Computed values

compound; symmetry; theory; Re ε_r at 633 nm wavelength; imaginary part of the dielectric function at 633 nm
ZnRh3La3; Cmcm; DFT-r2SCAN; 2.0; 23
ordered In0.5Ga0.5Sn3; P4/mmm; DFT-r2SCAN; -40; 31
AuIrBa4; I4/mcm; DFT-r2SCAN; -0.21; 6.6
Sn2Pd3Ca2; R3m; DFT-r2SCAN; 0.51; 8.2
In4Sc3Ca; R-3m; DFT-r2SCAN; 0.74; 20
SnZn4Ba2Ge3; P-4m2; DFT-r2SCAN; 9.0; 20
SnRhZr; P-62c; DFT-r2SCAN; 14; 23
HfAg3Zn12; P4/mmm; DFT-r2SCAN; -15; 26
Cu3MgBa2As4; P-4m2; DFT-r2SCAN; 9.7; 6.1
AlMgBa; I4/mmm; DFT-r2SCAN; -4.1; 21
La2PdZn3; Pmm2; DFT-r2SCAN; -9.4; 11
Cr5VGe2; P-4m2; DFT-r2SCAN; -1.0; 41
ScCd3; P63/mmc; DFT-r2SCAN; -5.1; 14
Mg6GaSi2; Immm; DFT-r2SCAN; -13; 27
AlBiSbO6; P-31c; DFT-r2SCAN; 4.0; 1.3
Y4Cu3Au; Pmm2; DFT-r2SCAN; -9.9; 12
Sr3Ge2Si2; Immm; DFT-r2SCAN; 5.2; 5.5
AgAuZn; P-6m2; DFT-r2SCAN; -21; 15
IrSrO3; R-3c; DFT-r2SCAN; 5.7; 8.8
Al4Y3Si2; P-62m; DFT-r2SCAN; 5.8; 31
TaCo2B2; P21/m; DFT-r2SCAN; 1.8; 25
Nb3Rh2In3; P-62m; DFT-r2SCAN; -1.7; 23
Rb (elemental rubidium); I4_1/amd; DFT-r2SCAN; -2.4; 0.42
Be2Gd2GeSi; P-6m2; DFT-r2SCAN; 6.7; 18
Fe2RhAl3; P4/mmm; DFT-r2SCAN; -0.06; 17
ordered Ba2.5Sr0.5Zn2; P4/mmm; DFT-r2SCAN; -6.4; 11
SnInPd6; P4/mmm; DFT-r2SCAN; -13; 33
NiDySi2; Cmcm; DFT-r2SCAN; 4.6; 18
InRhYb; Pnma; DFT-r2SCAN; -5.2; 17
A15 trichromium silicide; -; DFT-r2SCAN; 3.0; 38
Ca3Ir3Zn; Cmcm; DFT-r2SCAN; 3.0; 18
Rh8Al; I4/mmm; DFT-r2SCAN; -25; 28